{"compound": "hexagonal ScV2", "space_group": "#191", "method": "rSCAN", "calculated band-gap energy [eV]": 0.00}
{"compound": "cubic BaSrScFeO6", "space_group": "#216", "method": "r2SCAN meta-GGA", "remark": "not the ground state", "Poisson's ratio (Voigt–Reuss–Hill average)": 0.246, "polycrystalline longitudinal sound velocity [km s⁻¹]": 7.216, "transverse wave speed c_T in a polycrystalline solid [km s⁻¹]": 4.186, "Θ_D (elastic) [K]": 598.6}
{"compound": "monoclinic ZrV2Te4", "space_group": "#8", "method": "HSE06 hybrid DFT", "calculated band-gap energy [eV]": 0.17}
{"compound": "Li2HgGeS2Se2", "space_group": "Fmm2", "method": "DFT (PBEsol)", "remark": "doubtful", "average high-frequency dielectric constant": 6.789, "long-wavelength index of refraction (isotropic average)": 2.606}
{"compound": "orthorhombic La2Cu2AlInGa4", "space_group": "#25", "system": "on the lattice of La2Au2AlInGa4", "method": "DFT (PBEsol)", "incompressibility [GPa]": 60}
{"compound": "orthorhombic Hf3WN6", "space_group": "#36", "method": "vdW-DF3-opt2", "remark": "doubtful: it includes the strain energy of another functional's geometry", "formation energy per atom [eV per atom]": -1.44}
{"compound": "tetragonal Na2SnBrI3", "space_group": "#107", "method": "DFT (PBEsol)", "hole effective mass (harmonic mean over directions) [m0]": 0.114}
{"compound": "monoclinic SbTeSe4", "space_group": "#12", "system": "R-3m order", "method": "OFR2", "remark": "doubtful: it includes the strain energy of another functional's geometry", "total energy with respect to the C2/c-ordered phase [meV atom⁻¹]": -1.828}